Relaxed structures from a DFT study of the ligand transfer F* + NbCl5 → Cl* + NbFCl4, which hands Cl to a top Al atom (originally bonded to 5 F) on α-AlF3(01-12) at its fivefold site

They can include metastable forms and reference structures, such as a clean host or a free molecule. Learned potentials proposed many of the starting structures, and made any amorphous part.

A slab (Al48Cl5F144Nb), relaxed in r2SCAN+rVV10 with the first 56 atoms held:
198
Lattice="13.872 0 0 0.5614 13.8607 0 0 0 27.5" pbc="T T F"
F 6.68 0.451 6
F 13.616 0.451 6.001
F 3.353 3.916 6
F 10.285 3.914 6.001
F 6.958 7.379 6.001
F 13.898 7.383 6
F 3.633 10.847 6
F 10.57 10.849 6
F 1.965 0.369 7.363
F 8.901 0.369 7.363
F 3.991 1.794 7.396
F 10.927 1.794 7.397
F 5.574 3.834 7.363
F 12.509 3.834 7.362
F 0.663 5.26 7.395
F 7.6 5.259 7.396
F 2.246 7.3 7.363
F 9.181 7.299 7.362
F 4.272 8.725 7.396
F 11.207 8.725 7.395
F 5.854 10.765 7.363
F 12.791 10.765 7.363
F 0.944 12.19 7.396
F 7.88 12.19 7.396
Al 0.153 0.141 7.579
Al 7.089 0.141 7.579
Al 3.762 3.606 7.579
Al 10.697 3.606 7.58
Al 0.434 7.072 7.579
Al 7.37 7.071 7.579
Al 4.042 10.536 7.579
Al 10.978 10.537 7.579
Al 3.605 0.18 7.966
Al 10.541 0.18 7.967
Al 0.277 3.646 7.966
Al 7.214 3.645 7.967
Al 3.886 7.111 7.966
Al 10.822 7.111 7.965
Al 0.559 10.576 7.966
Al 7.494 10.576 7.966
F 6.93 1.913 8.076
F 13.866 1.913 8.076
F 2.002 3.298 8.083
F 8.938 3.297 8.086
F 3.603 5.378 8.076
F 10.539 5.378 8.075
F 5.611 6.763 8.085
F 12.546 6.763 8.082
F 7.211 8.843 8.075
F 14.147 8.843 8.077
F 2.283 10.227 8.084
F 9.219 10.228 8.083
F 3.883 12.308 8.076
F 10.819 12.308 8.077
F 5.891 13.693 8.084
F 12.827 13.693 8.084
F 4.142 3.337 9.418
F 0.813 6.805 9.421
F 7.746 6.808 9.424
F 4.421 10.271 9.424
F 11.357 10.264 9.417
F 1.095 13.73 9.422
F 8.028 13.733 9.424
F 11.054 3.357 9.465
F 3.298 0.602 9.617
F 10.221 0.608 9.609
F 6.923 4.073 9.617
F 13.841 4.067 9.614
F 3.571 7.538 9.614
F 10.509 7.516 9.618
F 7.18 11.002 9.614
F 14.117 11.001 9.615
F 5.463 0.601 10.891
F 12.395 0.586 10.879
F 0.682 2.007 10.874
F 7.608 2.014 10.881
F 2.133 4.063 10.867
F 4.275 5.484 10.876
F 5.733 7.534 10.876
F 12.672 7.526 10.868
F 0.947 8.947 10.88
F 7.881 8.951 10.879
F 2.411 10.996 10.878
F 9.345 10.996 10.877
F 4.561 12.412 10.886
F 11.494 12.405 10.86
F 9.076 4.064 10.954
F 11.209 5.471 10.95
Al 0.28 0.275 11.138
Al 7.214 0.277 11.14
Al 3.881 3.743 11.133
Al 0.549 7.204 11.139
Al 7.485 7.21 11.142
Al 4.162 10.673 11.141
Al 11.097 10.667 11.131
Al 10.827 3.731 11.232
Al 10.678 0.271 11.324
Al 0.422 3.74 11.349
Al 0.698 10.674 11.35
Al 7.631 10.676 11.35
Al 3.747 0.281 11.354
Al 7.353 3.749 11.354
Al 4.021 7.211 11.35
Al 10.958 7.206 11.356
F 3.493 2.042 11.614
F 10.432 2.011 11.632
F 5.595 3.419 11.592
F 12.558 3.39 11.61
F 7.092 5.515 11.613
F 14.041 5.505 11.611
F 2.268 6.889 11.61
F 9.2 6.896 11.617
F 3.772 8.976 11.615
F 10.707 8.977 11.602
F 5.878 10.353 11.615
F 12.814 10.353 11.611
F 7.381 12.439 11.615
F 14.322 12.438 11.616
F 2.557 13.81 11.615
F 9.491 13.801 11.607
F 6.939 0.737 12.887
F 13.842 0.738 12.876
F 3.577 4.207 12.866
F 7.169 7.686 12.874
F 14.115 7.682 12.872
F 3.855 11.138 12.879
F 10.792 11.142 12.869
F 10.594 4.1 12.993
F 11.607 13.814 13.05
F 4.146 0.009 13.072
F 0.829 3.458 13.059
F 7.699 3.469 13.066
F 4.408 6.941 13.07
F 11.363 6.979 13.064
F 1.092 10.41 13.07
F 8.018 10.404 13.071
F 2.134 0.649 14.404
F 4.293 2.142 14.42
F 11.188 2.058 14.444
F 5.717 4.123 14.396
F 12.699 4.086 14.42
F 0.948 5.613 14.364
F 7.87 5.626 14.408
F 2.395 7.574 14.425
F 9.325 7.611 14.398
F 4.542 9.077 14.414
F 11.505 9.075 14.404
F 6.006 11.033 14.439
F 12.947 11.045 14.401
F 1.244 12.544 14.421
F 8.161 12.54 14.393
Al 0.397 0.422 14.524
Al 7.301 0.414 14.544
Al 3.985 3.882 14.515
Al 0.651 7.342 14.52
Al 7.59 7.358 14.521
Al 4.261 10.812 14.529
Al 11.208 10.793 14.51
F 9.065 0.614 14.567
Al 10.853 0.345 14.831
Al 10.956 3.835 14.762
Al 3.887 0.401 14.913
Al 0.565 3.872 14.901
Al 7.475 3.874 14.895
Al 4.158 7.326 14.915
Al 11.092 7.327 14.897
Al 0.838 10.794 14.909
Al 7.776 10.795 14.91
F 9.225 3.52 15.038
F 10.74 5.577 15.049
F 5.681 0.067 15.111
F 12.627 0.054 15.059
F 0.25 2.059 15.135
F 7.142 2.061 15.117
F 2.367 3.533 15.067
F 3.846 5.527 15.128
F 5.96 7.033 15.095
F 12.902 7.016 15.101
F 0.522 8.997 15.122
F 7.456 9.004 15.143
F 2.635 10.488 15.109
F 9.581 10.486 15.086
F 11.081 12.442 15.138
F 4.13 12.46 15.127
F 10.659 0.651 16.539
F 3.588 0.81 16.496
F 0.401 4.34 16.488
F 7.159 4.292 16.476
F 3.872 7.744 16.498
F 10.806 7.767 16.477
F 0.524 11.226 16.486
F 7.521 11.244 16.492
Cl 11.355 3.601 17.046
Cl 13.124 1.051 18.1
Cl 8.659 2 18.118
Nb 10.889 1.532 18.475
Cl 11.032 13.365 19.396
Cl 11.161 2.763 20.329

A slab (Al48Cl5F144Nb), relaxed in r2SCAN+rVV10 with the first 56 atoms held:
198
Lattice="13.872 0 0 0.5614 13.8607 0 0 0 27.5" pbc="T T F"
F 6.68 0.451 6
F 13.616 0.451 6.001
F 3.353 3.916 6
F 10.285 3.914 6.001
F 6.958 7.379 6.001
F 13.898 7.383 6
F 3.633 10.847 6
F 10.57 10.849 6
F 1.965 0.369 7.363
F 8.901 0.369 7.363
F 3.991 1.794 7.396
F 10.927 1.794 7.397
F 5.574 3.834 7.363
F 12.509 3.834 7.362
F 0.663 5.26 7.395
F 7.6 5.259 7.396
F 2.246 7.3 7.363
F 9.181 7.299 7.362
F 4.272 8.725 7.396
F 11.207 8.725 7.395
F 5.854 10.765 7.363
F 12.791 10.765 7.363
F 0.944 12.19 7.396
F 7.88 12.19 7.396
Al 0.153 0.141 7.579
Al 7.089 0.141 7.579
Al 3.762 3.606 7.579
Al 10.697 3.606 7.58
Al 0.434 7.072 7.579
Al 7.37 7.071 7.579
Al 4.042 10.536 7.579
Al 10.978 10.537 7.579
Al 3.605 0.18 7.966
Al 10.541 0.18 7.967
Al 0.277 3.646 7.966
Al 7.214 3.645 7.967
Al 3.886 7.111 7.966
Al 10.822 7.111 7.965
Al 0.559 10.576 7.966
Al 7.494 10.576 7.966
F 6.93 1.913 8.076
F 13.866 1.913 8.076
F 2.002 3.298 8.083
F 8.938 3.297 8.086
F 3.603 5.378 8.076
F 10.539 5.378 8.075
F 5.611 6.763 8.085
F 12.546 6.763 8.082
F 7.211 8.843 8.075
F 14.147 8.843 8.077
F 2.283 10.227 8.084
F 9.219 10.228 8.083
F 3.883 12.308 8.076
F 10.819 12.308 8.077
F 5.891 13.693 8.084
F 12.827 13.693 8.084
F 4.145 3.337 9.417
F 0.814 6.802 9.421
F 7.745 6.808 9.423
F 4.418 10.27 9.425
F 11.358 10.268 9.417
F 1.096 13.73 9.421
F 8.026 13.736 9.424
F 11.058 3.361 9.466
F 3.293 0.604 9.616
F 10.231 0.6 9.617
F 6.924 4.071 9.62
F 13.832 4.079 9.606
F 3.568 7.537 9.614
F 10.508 7.517 9.616
F 7.176 11 9.614
F 14.119 10.996 9.616
F 5.455 0.599 10.882
F 12.398 0.591 10.876
F 0.684 2.012 10.872
F 7.605 2.017 10.884
F 2.135 4.066 10.853
F 4.275 5.483 10.88
F 11.213 5.474 10.944
F 5.731 7.532 10.87
F 12.675 7.525 10.87
F 0.946 8.941 10.887
F 7.878 8.95 10.882
F 2.408 10.99 10.882
F 9.342 10.997 10.87
F 4.555 12.412 10.885
F 11.496 12.407 10.873
F 9.078 4.07 10.962
Al 0.274 0.272 11.135
Al 7.211 0.279 11.142
Al 3.884 3.742 11.13
Al 0.55 7.203 11.136
Al 7.484 7.209 11.141
Al 4.161 10.673 11.141
Al 11.094 10.672 11.132
Al 10.829 3.734 11.233
Al 0.423 3.744 11.319
Al 4.023 7.212 11.348
Al 7.631 10.678 11.35
Al 3.744 0.281 11.352
Al 10.682 0.273 11.355
Al 7.355 3.748 11.36
Al 10.955 7.21 11.351
Al 0.694 10.671 11.352
F 3.49 2.046 11.612
F 10.434 2.022 11.631
F 5.594 3.422 11.601
F 12.569 3.396 11.615
F 7.089 5.514 11.613
F 14.047 5.503 11.612
F 2.27 6.884 11.609
F 9.198 6.895 11.614
F 3.772 8.974 11.617
F 10.703 8.978 11.593
F 12.813 10.349 11.609
F 5.876 10.353 11.613
F 7.378 12.44 11.612
F 14.322 12.434 11.616
F 2.552 13.814 11.611
F 9.487 13.807 11.61
F 6.897 0.739 12.877
F 13.844 0.738 12.872
F 3.564 4.206 12.869
F 14.12 7.646 12.882
F 7.156 7.679 12.873
F 3.852 11.138 12.88
F 10.785 11.135 12.865
F 0.856 3.498 13.04
F 10.619 4.122 12.993
F 4.12 0.011 13.076
F 7.701 3.472 13.075
F 4.409 6.94 13.069
F 11.36 6.986 13.056
F 1.083 10.386 13.071
F 8.018 10.406 13.07
F 11.64 13.842 13.068
F 2.111 0.625 14.449
F 9.052 0.64 14.406
F 4.261 2.144 14.408
F 11.231 2.1 14.429
F 5.72 4.111 14.413
F 7.86 5.626 14.422
F 2.387 7.562 14.399
F 9.312 7.613 14.381
F 4.538 9.075 14.426
F 11.488 9.084 14.393
F 6.003 11.033 14.419
F 12.946 11.027 14.416
F 1.224 12.526 14.381
F 8.154 12.541 14.412
Al 0.368 0.395 14.52
Al 7.313 0.42 14.526
Al 3.994 3.88 14.512
F 12.732 4.14 14.454
F 0.947 5.606 14.541
Al 0.645 7.36 14.537
Al 7.578 7.358 14.52
Al 4.262 10.815 14.528
Al 11.196 10.81 14.513
Al 0.581 3.833 14.823
Al 10.969 3.847 14.764
Al 3.886 0.396 14.921
Al 10.817 0.391 14.913
Al 7.489 3.866 14.912
Al 4.153 7.328 14.908
Al 11.072 7.347 14.884
Al 0.833 10.797 14.909
Al 7.771 10.797 14.913
F 9.243 3.536 15.048
F 10.743 5.594 15.038
F 5.68 0.085 15.093
F 12.631 0.074 15.114
F 0.243 2.074 15.059
F 7.159 2.058 15.134
F 2.357 3.548 15.092
F 3.839 5.521 15.122
F 5.947 7.03 15.102
F 12.887 7.036 15.086
F 7.442 9.001 15.134
F 2.634 10.489 15.098
F 9.568 10.481 15.091
F 11.07 12.445 15.109
F 4.135 12.458 15.143
F 0.531 8.998 15.151
F 10.484 0.697 16.511
F 3.6 0.835 16.5
F 0.383 4.13 16.534
F 7.172 4.282 16.492
F 3.829 7.723 16.491
F 10.787 7.785 16.465
F 0.557 11.236 16.488
F 7.482 11.22 16.494
Cl 11.293 3.581 17.065
Cl 13.732 1.645 18.087
Cl 13.024 6.163 18.2
Nb 13.384 3.902 18.484
Cl 1.58 4.193 19.364
Cl 12.172 3.664 20.357

A slab (Al48Cl5F144Nb), relaxed in r2SCAN+rVV10 with the first 56 atoms held:
198
Lattice="13.872 0 0 0.5614 13.8607 0 0 0 27.5" pbc="T T F"
F 6.68 0.451 6
F 13.616 0.451 6.001
F 3.353 3.916 6
F 10.285 3.914 6.001
F 6.958 7.379 6.001
F 13.898 7.383 6
F 3.633 10.847 6
F 10.57 10.849 6
F 1.965 0.369 7.363
F 8.901 0.369 7.363
F 3.991 1.794 7.396
F 10.927 1.794 7.397
F 5.574 3.834 7.363
F 12.509 3.834 7.362
F 0.663 5.26 7.395
F 7.6 5.259 7.396
F 2.246 7.3 7.363
F 9.181 7.299 7.362
F 4.272 8.725 7.396
F 11.207 8.725 7.395
F 5.854 10.765 7.363
F 12.791 10.765 7.363
F 0.944 12.19 7.396
F 7.88 12.19 7.396
Al 0.153 0.141 7.579
Al 7.089 0.141 7.579
Al 3.762 3.606 7.579
Al 10.697 3.606 7.58
Al 0.434 7.072 7.579
Al 7.37 7.071 7.579
Al 4.042 10.536 7.579
Al 10.978 10.537 7.579
Al 3.605 0.18 7.966
Al 10.541 0.18 7.967
Al 0.277 3.646 7.966
Al 7.214 3.645 7.967
Al 3.886 7.111 7.966
Al 10.822 7.111 7.965
Al 0.559 10.576 7.966
Al 7.494 10.576 7.966
F 6.93 1.913 8.076
F 13.866 1.913 8.076
F 2.002 3.298 8.083
F 8.938 3.297 8.086
F 3.603 5.378 8.076
F 10.539 5.378 8.075
F 5.611 6.763 8.085
F 12.546 6.763 8.082
F 7.211 8.843 8.075
F 14.147 8.843 8.077
F 2.283 10.227 8.084
F 9.219 10.228 8.083
F 3.883 12.308 8.076
F 10.819 12.308 8.077
F 5.891 13.693 8.084
F 12.827 13.693 8.084
F 4.14 3.343 9.428
F 11.075 3.328 9.418
F 0.792 6.816 9.448
F 7.735 6.804 9.418
F 4.431 10.267 9.417
F 1.096 13.741 9.418
F 8.026 13.735 9.426
F 11.337 10.283 9.456
F 3.295 0.607 9.616
F 10.228 0.585 9.621
F 6.899 4.069 9.616
F 13.841 4.066 9.617
F 3.594 7.53 9.62
F 10.513 7.554 9.601
F 7.202 11.001 9.619
F 14.109 10.998 9.608
F 11.208 5.471 10.845
F 2.419 11 10.839
F 5.457 0.601 10.886
F 12.388 0.6 10.873
F 0.673 2.02 10.88
F 7.602 2.014 10.883
F 2.135 4.066 10.887
F 9.063 4.058 10.881
F 4.299 5.479 10.9
F 5.742 7.537 10.914
F 0.953 8.939 10.9
F 7.884 8.944 10.885
F 9.353 10.995 10.94
F 4.561 12.415 10.878
F 11.489 12.4 10.939
F 12.675 7.52 10.953
Al 0.27 0.281 11.133
Al 7.207 0.274 11.144
Al 3.883 3.743 11.147
Al 10.819 3.732 11.13
Al 7.486 7.204 11.135
Al 4.162 10.673 11.13
Al 0.568 7.202 11.198
Al 11.104 10.661 11.212
Al 7.348 3.742 11.349
Al 10.945 7.2 11.304
Al 0.703 10.679 11.326
Al 3.742 0.281 11.353
Al 10.679 0.271 11.36
Al 0.42 3.745 11.358
Al 4.026 7.21 11.366
Al 7.635 10.675 11.36
F 3.493 2.045 11.618
F 10.427 2.039 11.613
F 5.599 3.414 11.618
F 12.534 3.415 11.61
F 7.095 5.505 11.616
F 14.033 5.495 11.623
F 2.293 6.855 11.599
F 9.194 6.864 11.561
F 10.7 8.947 11.623
F 3.77 8.976 11.613
F 5.88 10.348 11.601
F 12.831 10.333 11.613
F 7.376 12.439 11.622
F 14.314 12.447 11.587
F 2.55 13.82 11.612
F 9.483 13.819 11.619
F 6.905 0.742 12.884
F 13.833 0.765 12.864
F 3.579 4.202 12.892
F 10.514 4.2 12.868
F 0.366 7.601 12.945
F 7.249 7.666 12.893
F 3.874 11.137 12.864
F 11.192 6.86 13.026
F 1.149 10.456 13.012
F 10.836 11.05 12.976
F 4.129 0.013 13.075
F 11.068 0.008 13.078
F 0.811 3.488 13.084
F 7.731 3.464 13.071
F 4.396 6.953 13.097
F 8.001 10.397 13.081
F 12.968 11.093 14.342
F 1.259 12.572 14.316
F 9.056 0.642 14.44
F 2.125 0.665 14.437
F 4.272 2.146 14.431
F 11.228 2.12 14.397
F 12.658 4.108 14.418
F 7.889 5.6 14.38
F 11.437 8.977 14.399
F 4.583 9.071 14.445
F 6.012 11.049 14.428
F 8.161 12.538 14.436
Al 0.381 0.429 14.507
Al 7.316 0.413 14.531
Al 10.926 3.84 14.507
Al 3.976 3.881 14.544
F 5.726 4.101 14.455
F 0.982 5.6 14.513
F 2.411 7.608 14.537
Al 4.273 10.809 14.515
Al 7.568 7.327 14.552
Al 0.665 7.356 14.708
F 9.328 7.539 14.693
Al 11.258 10.754 14.696
F 12.825 6.911 14.843
Al 11.103 7.244 14.786
Al 0.854 10.844 14.822
Al 3.884 0.396 14.919
Al 10.83 0.372 14.914
Al 0.555 3.871 14.936
Al 7.497 3.853 14.904
F 0.425 9.098 14.93
Al 7.774 10.789 14.915
Al 4.158 7.334 14.955
F 2.646 10.465 15.044
F 5.686 0.088 15.099
F 12.639 0.069 15.095
F 0.235 2.066 15.118
F 7.177 2.061 15.143
F 2.356 3.543 15.135
F 9.297 3.517 15.074
F 10.755 5.487 15.141
F 5.961 6.976 15.11
F 7.425 8.981 15.126
F 9.549 10.447 15.099
F 4.128 12.456 15.124
F 11.051 12.465 15.139
F 3.847 5.526 15.154
F 0.692 11.306 16.418
F 3.612 0.799 16.51
F 10.567 0.835 16.493
F 0.2 4.211 16.53
F 7.268 4.311 16.489
F 11.122 7.533 16.537
F 7.488 11.177 16.509
F 3.966 7.739 16.557
Cl 11.957 10.254 17.017
Cl 0.444 7.484 17.156
Nb 12.137 8.136 18.276
Cl 12.048 5.969 18.925
Cl 10.101 8.599 19.171
Cl 13.364 9.072 19.898

A slab (Al48Cl5F144Nb), relaxed in r2SCAN+rVV10 with the first 56 atoms held:
198
Lattice="13.872 0 0 0.5614 13.8607 0 0 0 27.5" pbc="T T F"
F 6.68 0.451 6
F 13.616 0.451 6.001
F 3.353 3.916 6
F 10.285 3.914 6.001
F 6.958 7.379 6.001
F 13.898 7.383 6
F 3.633 10.847 6
F 10.57 10.849 6
F 1.965 0.369 7.363
F 8.901 0.369 7.363
F 3.991 1.794 7.396
F 10.927 1.794 7.397
F 5.574 3.834 7.363
F 12.509 3.834 7.362
F 0.663 5.26 7.395
F 7.6 5.259 7.396
F 2.246 7.3 7.363
F 9.181 7.299 7.362
F 4.272 8.725 7.396
F 11.207 8.725 7.395
F 5.854 10.765 7.363
F 12.791 10.765 7.363
F 0.944 12.19 7.396
F 7.88 12.19 7.396
Al 0.153 0.141 7.579
Al 7.089 0.141 7.579
Al 3.762 3.606 7.579
Al 10.697 3.606 7.58
Al 0.434 7.072 7.579
Al 7.37 7.071 7.579
Al 4.042 10.536 7.579
Al 10.978 10.537 7.579
Al 3.605 0.18 7.966
Al 10.541 0.18 7.967
Al 0.277 3.646 7.966
Al 7.214 3.645 7.967
Al 3.886 7.111 7.966
Al 10.822 7.111 7.965
Al 0.559 10.576 7.966
Al 7.494 10.576 7.966
F 6.93 1.913 8.076
F 13.866 1.913 8.076
F 2.002 3.298 8.083
F 8.938 3.297 8.086
F 3.603 5.378 8.076
F 10.539 5.378 8.075
F 5.611 6.763 8.085
F 12.546 6.763 8.082
F 7.211 8.843 8.075
F 14.147 8.843 8.077
F 2.283 10.227 8.084
F 9.219 10.228 8.083
F 3.883 12.308 8.076
F 10.819 12.308 8.077
F 5.891 13.693 8.084
F 12.827 13.693 8.084
F 11.08 3.338 9.417
F 0.811 6.808 9.423
F 7.749 6.807 9.423
F 4.42 10.264 9.421
F 11.358 10.271 9.423
F 1.091 13.733 9.423
F 8.032 13.727 9.418
F 4.118 3.358 9.465
F 3.286 0.604 9.61
F 10.235 0.603 9.617
F 6.9 4.07 9.612
F 13.855 4.078 9.614
F 3.578 7.515 9.623
F 10.508 7.538 9.614
F 7.18 10.998 9.615
F 14.117 11.005 9.615
F 5.457 0.581 10.878
F 12.399 0.604 10.892
F 0.67 2.016 10.873
F 7.616 2.007 10.868
F 2.139 4.065 10.947
F 9.069 4.064 10.853
F 11.212 5.486 10.876
F 5.736 7.527 10.881
F 12.671 7.536 10.876
F 7.884 8.946 10.881
F 0.946 8.953 10.875
F 2.41 10.997 10.882
F 9.347 10.993 10.874
F 4.556 12.402 10.864
F 11.498 12.413 10.883
F 4.275 5.473 10.953
Al 0.278 0.28 11.139
Al 7.215 0.273 11.131
Al 10.814 3.745 11.131
Al 0.551 7.212 11.14
Al 7.486 7.204 11.14
Al 4.162 10.666 11.137
Al 11.099 10.673 11.138
Al 3.889 3.732 11.234
Al 3.741 0.268 11.33
Al 7.358 3.741 11.342
Al 0.415 3.75 11.347
Al 10.959 7.212 11.35
Al 0.695 10.679 11.349
Al 7.634 10.672 11.348
Al 10.684 0.282 11.353
Al 4.023 7.205 11.366
F 3.496 2.011 11.632
F 10.428 2.044 11.613
F 5.622 3.391 11.61
F 12.529 3.421 11.59
F 7.106 5.507 11.61
F 14.028 5.517 11.611
F 2.264 6.898 11.62
F 9.206 6.89 11.612
F 3.772 8.976 11.612
F 10.71 8.977 11.615
F 5.88 10.352 11.614
F 12.815 10.355 11.615
F 7.388 12.434 11.611
F 14.316 12.442 11.616
F 2.552 13.803 11.605
F 9.493 13.809 11.61
F 6.902 0.728 12.863
F 13.884 0.746 12.888
F 10.5 4.211 12.864
F 7.183 7.679 12.875
F 14.111 7.698 12.873
F 3.859 11.141 12.881
F 10.788 11.14 12.875
F 7.785 3.475 13.045
F 3.647 4.119 12.99
F 11.092 0.009 13.07
F 0.766 3.46 13.055
F 11.348 6.941 13.07
F 4.416 6.972 13.083
F 1.085 10.408 13.07
F 8.031 10.407 13.07
F 4.651 13.789 13.057
F 9.078 0.638 14.362
F 4.233 2.041 14.352
F 11.207 2.141 14.404
F 5.763 4.08 14.369
F 12.643 4.112 14.362
F 0.924 5.628 14.364
F 7.885 5.618 14.392
F 2.393 7.588 14.439
F 9.335 7.575 14.424
F 4.557 9.077 14.434
F 11.482 9.078 14.407
F 6.014 11.045 14.402
F 12.941 11.036 14.427
F 1.211 12.549 14.386
F 8.188 12.539 14.414
Al 0.364 0.422 14.547
Al 7.339 0.414 14.506
Al 10.912 3.889 14.513
Al 7.591 7.348 14.523
Al 0.654 7.36 14.518
Al 4.274 10.801 14.524
Al 11.198 10.811 14.521
F 2.126 0.605 14.625
Al 3.925 0.356 14.846
Al 4.033 3.814 14.754
Al 10.815 0.407 14.913
Al 0.534 3.886 14.87
Al 7.486 3.874 14.884
Al 4.162 7.312 14.926
Al 11.1 7.33 14.913
Al 0.836 10.802 14.905
Al 7.777 10.794 14.908
F 5.7 0.054 15.048
F 2.287 3.545 15.035
F 12.609 0.082 15.109
F 0.203 2.072 15.118
F 7.2 2.062 15.066
F 9.291 3.562 15.078
F 10.793 5.533 15.131
F 3.845 5.551 15.116
F 5.974 7.024 15.11
F 12.901 7.037 15.098
F 0.523 9.01 15.135
F 7.466 9 15.127
F 2.641 10.507 15.093
F 9.576 10.49 15.109
F 11.07 12.465 15.115
F 4.161 12.452 15.175
F 0.183 4.344 16.435
F 4.378 3.363 16.465
F 7.233 4.286 16.477
F 3.888 7.758 16.507
F 10.814 7.758 16.494
F 7.465 11.226 16.485
F 0.564 11.256 16.483
F 3.797 0.754 16.554
Cl 10.405 0.922 16.953
Cl 6.352 1.458 17.832
Cl 1.918 2.453 17.943
Nb 4.179 2.138 18.187
Cl 4.622 3.934 19.447
Cl 3.874 0.575 19.793

A slab (Al48Cl5F144Nb), relaxed in r2SCAN+rVV10 with the first 56 atoms held:
198
Lattice="13.872 0 0 0.5614 13.8607 0 0 0 27.5" pbc="T T F"
F 6.68 0.451 6
F 13.616 0.451 6.001
F 3.353 3.916 6
F 10.285 3.914 6.001
F 6.958 7.379 6.001
F 13.898 7.383 6
F 3.633 10.847 6
F 10.57 10.849 6
F 1.965 0.369 7.363
F 8.901 0.369 7.363
F 3.991 1.794 7.396
F 10.927 1.794 7.397
F 5.574 3.834 7.363
F 12.509 3.834 7.362
F 0.663 5.26 7.395
F 7.6 5.259 7.396
F 2.246 7.3 7.363
F 9.181 7.299 7.362
F 4.272 8.725 7.396
F 11.207 8.725 7.395
F 5.854 10.765 7.363
F 12.791 10.765 7.363
F 0.944 12.19 7.396
F 7.88 12.19 7.396
Al 0.153 0.141 7.579
Al 7.089 0.141 7.579
Al 3.762 3.606 7.579
Al 10.697 3.606 7.58
Al 0.434 7.072 7.579
Al 7.37 7.071 7.579
Al 4.042 10.536 7.579
Al 10.978 10.537 7.579
Al 3.605 0.18 7.966
Al 10.541 0.18 7.967
Al 0.277 3.646 7.966
Al 7.214 3.645 7.967
Al 3.886 7.111 7.966
Al 10.822 7.111 7.965
Al 0.559 10.576 7.966
Al 7.494 10.576 7.966
F 6.93 1.913 8.076
F 13.866 1.913 8.076
F 2.002 3.298 8.083
F 8.938 3.297 8.086
F 3.603 5.378 8.076
F 10.539 5.378 8.075
F 5.611 6.763 8.085
F 12.546 6.763 8.082
F 7.211 8.843 8.075
F 14.147 8.843 8.077
F 2.283 10.227 8.084
F 9.219 10.228 8.083
F 3.883 12.308 8.076
F 10.819 12.308 8.077
F 5.891 13.693 8.084
F 12.827 13.693 8.084
F 4.139 3.338 9.424
F 11.078 3.334 9.422
F 0.813 6.804 9.418
F 4.418 10.274 9.424
F 11.358 10.268 9.421
F 1.095 13.737 9.423
F 8.029 13.73 9.417
F 7.727 6.823 9.464
F 3.289 0.607 9.614
F 10.227 0.607 9.614
F 6.894 4.072 9.61
F 13.842 4.067 9.617
F 3.595 7.539 9.617
F 10.514 7.533 9.614
F 7.182 10.981 9.619
F 14.115 11.003 9.615
F 5.455 0.601 10.874
F 12.395 0.601 10.874
F 0.672 2.018 10.886
F 7.605 2.009 10.864
F 2.135 4.067 10.893
F 9.068 4.05 10.881
F 4.28 5.48 10.881
F 11.227 5.472 10.871
F 12.677 7.528 10.868
F 0.946 8.951 10.879
F 2.404 11 10.877
F 9.345 10.99 10.868
F 4.554 12.417 10.877
F 11.491 12.411 10.875
F 5.748 7.53 10.953
F 7.882 8.937 10.951
Al 0.273 0.278 11.139
Al 7.208 0.272 11.131
Al 3.886 3.743 11.14
Al 10.824 3.74 11.138
Al 0.553 7.209 11.134
Al 4.158 10.676 11.141
Al 11.093 10.668 11.137
Al 7.499 7.196 11.23
Al 3.742 0.282 11.348
Al 10.681 0.277 11.345
Al 7.351 3.735 11.326
Al 10.966 7.204 11.349
Al 0.42 3.747 11.355
Al 4.024 7.215 11.354
Al 0.693 10.678 11.351
Al 7.631 10.672 11.357
F 3.492 2.045 11.614
F 10.433 2.041 11.616
F 5.602 3.406 11.608
F 12.539 3.416 11.617
F 7.105 5.476 11.632
F 14.037 5.508 11.614
F 2.266 6.885 11.591
F 9.23 6.854 11.608
F 3.764 8.982 11.611
F 10.713 8.969 11.612
F 5.873 10.362 11.618
F 12.812 10.355 11.611
F 7.379 12.442 11.602
F 14.315 12.443 11.614
F 2.55 13.819 11.614
F 9.487 13.817 11.607
F 6.898 0.742 12.869
F 13.838 0.745 12.879
F 3.614 4.201 12.887
F 10.514 4.211 12.876
F 14.12 7.673 12.867
F 10.788 11.145 12.871
F 3.84 11.155 12.873
F 7.269 7.567 12.989
F 4.128 0.009 13.07
F 11.085 0.004 13.061
F 7.719 3.419 13.055
F 0.816 3.475 13.075
F 4.367 6.937 13.064
F 11.371 6.917 13.061
F 1.072 10.412 13.074
F 8.04 10.45 13.066
F 9.065 0.652 14.348
F 2.117 0.636 14.439
F 4.27 2.147 14.393
F 11.219 2.142 14.379
F 12.677 4.104 14.413
F 7.85 5.521 14.445
F 0.96 5.608 14.419
F 9.369 7.541 14.421
F 2.387 7.591 14.398
F 4.541 9.095 14.403
F 11.486 9.075 14.361
F 12.934 11.036 14.447
F 5.999 11.079 14.392
F 1.205 12.546 14.422
F 8.186 12.543 14.421
Al 0.372 0.419 14.528
Al 7.322 0.398 14.509
Al 3.974 3.883 14.546
Al 10.942 3.886 14.521
Al 0.656 7.349 14.516
Al 4.264 10.825 14.518
Al 11.191 10.804 14.52
F 5.737 4.075 14.581
Al 7.527 3.809 14.84
Al 7.624 7.3 14.758
Al 3.889 0.401 14.909
Al 10.811 0.405 14.893
Al 0.563 3.867 14.916
Al 4.145 7.342 14.899
Al 11.108 7.333 14.901
Al 0.832 10.791 14.922
Al 7.762 10.794 14.901
F 5.895 6.998 15.025
F 7.418 9.043 15.048
F 5.693 0.092 15.083
F 12.606 0.101 15.099
F 7.205 2.041 15.137
F 0.241 2.064 15.132
F 2.354 3.532 15.112
F 9.305 3.531 15.068
F 3.805 5.532 15.107
F 12.909 7.001 15.068
F 0.517 8.993 15.13
F 2.633 10.501 15.091
F 9.575 10.484 15.111
F 4.13 12.47 15.142
F 11.059 12.472 15.107
F 10.801 5.516 15.153
F 3.637 0.849 16.492
F 0.266 4.279 16.499
F 3.833 7.774 16.476
F 10.935 7.798 16.487
F 0.56 11.21 16.507
F 7.464 11.228 16.48
F 7.351 4.087 16.552
Cl 10.379 0.978 16.92
Cl 8.036 7.027 17.035
F 5.478 5.532 17.376
Nb 6.996 5.132 18.387
Cl 9.172 4.529 18.806
Cl 6.058 3.24 19.212
Cl 6.649 6.524 20.111
